DFT-PBEsol run on MgMoN2 (space group P63/mmc), +2% uniaxial strain along [0001], other dimensions held finished: energy relative to the unstrained cell = 5.772 meV/atom, uniaxial stress, positive in tension = 10.18 GPa
EAM (force field) run on Pt7Pd (space group Fm-3m) finished: volume = 15.0 Å³/atom
SevenNet-l3i5 (machine-learned potential) run on ScTiB4 (space group Immm) finished: volume = 9.2 Å³/atom
MACE-MPA-0 (machine-learned potential) run on Pt3Cu2Ge (space group Cmmm, no. 65) finished: shear modulus (Hill average) = 53.48 GPa, Young's modulus (Hill average) = 146.3 GPa, Poisson's ratio (Hill average) = 0.368, longitudinal speed of sound in a polycrystal = 4.090 km/s, transverse speed of sound in a polycrystal = 1.871 km/s, elastic Debye temperature = 259.1 K